crystal; symmetry; system; functional; remark; result
β-silicon nitride; -; C-C pair (CSi–CN), charge -3, on the N site with 3 Si at 1.73 to 1.74 Å, atom: Si with 3 N at 1.72 to 1.75 Å and 1 C at 1.81 Å, 1.8 Å from the defect; r2SCAN meta-GGA; -; "Bader charge of Si (ground state) 2.99 e; change in the Bader charge of Si (from the perfect crystal) -0.09 e"
low quartz (silica); -; P-Mg pair (PSi–MgSi), net charge -1 e; r2SCAN meta-GGA; -; "Bader charge of Si (one atom 4.1 Å from the defect's centre) 3.21 e; Bader charge of O (one atom 4.5 Å from the defect's centre) -1.62 e; Bader charge of Si (one atom 4.5 Å from the defect's centre) 3.23 e"
bare Si(100), with buckled dimers (p(2×2)); -; "surface Si atom (bonded to 3 Si, and to S of the adsorbate; 0.5 Å below the adsorbate-free surface's top heavy atom) beside intact adsorbed MeSH, coverage 0.85 per nm²"; r²SCAN on r²SCAN+rVV10 geometries; at best metastable, as a reacted form is lower; "Bader charge of Si (ground state) 0.06 e; Bader charge of Si (with the core hole, counting its charge) -0.78 e"
amorphous Si2N2O with 1.7 NH2, 3.4 OH and 3.4 NH per nm²; -; "surface Si atom (bonded to O and 3 N; 2.1 Å below the surface's top heavy atom)"; r²SCAN on r²SCAN+rVV10 geometries; "one small patch, and a learned potential made the glass; the surface is metastable, as it has a lower form"; "Bader charge of Si (ground state) 3.12 e; Bader charge of Si (with the core hole, counting its charge) 3.12 e"
bare CoSi2(111) slab whose topmost trilayer is Si–Co–Si; -; "surface Si atom (bonded to 3 Co and 2 Si, and to O of the adsorbate; level with the adsorbate-free surface's top heavy atom) beside reacted SOCl2 (split into OS (on Co and Si) and 2 × Cl (on Co and Si)), θ = 0.91 nm⁻²"; r²SCAN on r²SCAN+rVV10 geometries; other products may be lower; "Bader charge of Si (ground state) 1.18 e; Bader charge of Si (with the core hole, counting its charge) 0.35 e"
p(2×2)-O/Ir(111) (0.25 ML, fcc hollow); -; Si atom (bonded to 2 F, and to O and Ir of the surface) of intact adsorbed SiF2, θ = 0.98 nm⁻²; r²SCAN on r²SCAN+rVV10 geometries; a bond of the surface opens; "Bader charge of Si (ground state) 2.91 e; Bader charge of Si (with the core hole, counting its charge) 2.51 e; adsorbate's gain of Bader electrons with the core hole (which overstates the charge transfer) 1.23"
clean (010) face of orthorhombic NiSi (Pnma, shortest axis b); -; "surface Si atom (bonded to 4 Ni and Si, and to B of the adsorbate; 0.2 Å above the adsorbate-free surface's top heavy atom) beside intact adsorbed BCl3, θ = 0.89 nm⁻²"; r²SCAN on r²SCAN+rVV10 geometries; "the thin slab distorts; the surface is metastable, as it has a lower form; at best metastable, as a reacted form is lower"; "Bader charge of Si (ground state) 0.70 e; Bader charge of Si (with the core hole, counting its charge) -0.45 e"
4H-SiC; P63mc; interstitial N next to interstitial N, 4H polytype, charge 0, on the C site with 4 Si at 1.89 Å, atom: Si with 2 N at 1.65 to 1.70 Å and 2 C at 1.79 to 1.82 Å, 1.7 Å from the defect; r2SCAN meta-GGA; -; "Bader charge of Si (ground state) 2.92 e; change in the Bader charge of Si (from the perfect crystal) 0.19 e"